First-principles data

- Nb₂Ta₈Hf [C2/m]: r2SCAN interband ε2 (0.5 eV) 115, interband ε2 (0.75 eV) 33, interband ε2 (1 eV) 17, interband ε2 (1.25 eV) 13, interband ε2 (1.5 eV) 10, interband ε2 (2 eV) 7.6
- Ga₅Cu₃La₂ [P4̄m2]: r2SCAN interband ε2 (0.5 eV) 68, interband ε2 (0.75 eV) 30, interband ε2 (1 eV) 20, interband ε2 (1.25 eV) 18, interband ε2 (1.5 eV) 17, interband ε2 (2 eV) 19
- Pt₃Pd₂Ca [P6/mmm]: r2SCAN interband ε2 (0.5 eV) 96, interband ε2 (0.75 eV) 34, interband ε2 (1 eV) 52, interband ε2 (1.25 eV) 35, interband ε2 (1.5 eV) 31, interband ε2 (2 eV) 20
- Sn₂Al₃CuY₃ [P6̄2m]: r2SCAN interband ε2 (0.5 eV) 24, interband ε2 (0.75 eV) 17, interband ε2 (1 eV) 16, interband ε2 (1.25 eV) 23, interband ε2 (1.5 eV) 29, interband ε2 (2 eV) 26